Computed values

1. EuCuGe3 (space group I4mm): PBEsol average DOS within approximately ±0.2 eV of the Fermi level 0.439 states/eV per atom, electron spin polarization in an energy window around EF 48.92 %, maximum site-projected spin moment 6.803 μ_B
2. C15 TaCr2, +0.75% isotropic strain within the (111) plane: r2SCAN calculated E_gap 0.00 eV
3. In2Ga2NSb3 (space group P3m1): PET-MAD-S 1.6 (machine-learned potential) (remark: without LO-TO splitting) highest Γ-point phonon frequency 541 cm^-1
4. ordered In0.5Al0.5P0.25As0.75 (space group R3m), shear strain of +2.25% between the [1-100] and [11-20] directions: r2SCAN strain energy Es 1.605 meV atom⁻¹, τ_shear 0.916 GPa
5. LuIn2Al (space group P4/mmm): PBEsol average DOS within approximately ±0.2 eV of the Fermi level 0.435 states/eV per atom, GH 37.67 GPa, Hill-averaged Young's modulus 95.62 GPa, c11 117.1 GPa, c12 42.05 GPa, c13 46.76 GPa
6. Ga3Al2N2Sb3 (space group R3m): HSE06 calculated E_gap 0.00 eV
7. Au2InCuSb2 (space group R3m): r2SCAN average DOS within approximately ±0.2 eV of the Fermi level 0.431 states/eV per atom
8. FrCsAgAlCl6 (space group F-43m): r2SCAN+rVV10+SOC volume per atom 26.4 A^3/atom
9. MgCu2In (space group P4/mmm): PBEsol Debye temperature from elastic constants 290.9 K
10. Tl4AsBi3 (space group P-43m): PBEsol+D3 (remark: doubtful: it includes the strain energy of another functional's geometry) ΔHf 0.23 eV per atom
11. Ti2VCN2 (space group Cm): LDA (remark: doubtful: it includes the strain energy of another functional's geometry) ΔHf -1.21 eV per atom
12. TaAgGa2 (space group P4/mmm): HSE06 K0 143 GPa